[r²SCAN] BaCaPBr (space group R-3m): formation energy = -1.8 eV/atom
[HSE06] L10 NiPd: elastic constant C44 = 120.5 GPa, largest spin moment on one atom = 1.333 μB
[LDA] Mo2MnVPt4 (space group Cmmm): density of states within about 0.2 eV of the Fermi level = 0.911 states/eV per atom, spin polarisation near the Fermi level = 8.23 %, largest spin moment on one atom = 2.730 μB
[r²SCAN] Sc2InAlGaN5 (space group Cm): hole mass (harmonic mean over directions) = 0.658 m_e, highest zone-centre vibration of the computed cell = 702.9 cm⁻¹, energy of mixing from Sc2InAl2N5 and Sc2InGa2N5 in the C2/m structure = 1.881 meV/atom
[AM05+SOC] ScIr2In (space group Fm-3m): density of states within about 0.2 eV of the Fermi level = 0.191 states/eV per atom, mean Fermi velocity = 3.904 10⁵ m/s
[PET-OMat-S (machine-learned potential)] Ca2MgB2O6 (space group C2/m): volume = 11 Å³/atom
[r²SCAN] Cu2SnS3 (space group Cc), under 9 GPa: lowest optical phonon at the zone centre (negative if imaginary) = 45.24 cm⁻¹
[r²SCAN+D3(BJ)-ATM] MgYNO (space group Pmc21) (remark: doubtful): hole mass (harmonic mean over directions) = 0.564 m_e
[HSE06] AlB2-type ZrB2 (space group P6/mmm), sheared by +3% between the [0001] and [1-100] axes: computed band gap = 0.0 eV
[PBEsol+D3(BJ)] GaAlB2P4 (space group Amm2), biaxially strained by -3% in the (001) plane: energy relative to the unstrained cell = 20.59 meV/atom, mean in-plane stress, positive in tension = -7.285 GPa
[optB86b-vdW] Ca3AuSn2 (space group P4/mmm): density of states within about 0.2 eV of the Fermi level = 0.476 states/eV per atom
[LDA] Fe3RuSi4 (space group Im-3m): volume = 11 Å³/atom
[PBEsol] Ti2W2Ru (space group I4/mmm): density of states within about 0.2 eV of the Fermi level = 0.567 states/eV per atom, shear modulus (Hill average) = 106.9 GPa, Young's modulus (Hill average) = 278.2 GPa, elastic constant C11 = 428.5 GPa, elastic constant C12 = 126.3 GPa, elastic constant C13 = 150.4 GPa
[PBEsol+D3(BJ)] pyrite-type MgO2, biaxially strained by -1% in the (001) plane (remark: without LO-TO splitting): highest zone-center phonon frequency = 922 cm-1
[r²SCAN] Ta2V3Ge (space group R-3m): resistivity times mean free path, ρλ (along c) = 13.61 10⁻¹⁶ Ω m²
[TM] Sr3OS2 (space group P-3m1): hole mass (harmonic mean over directions) = 0.616 m_e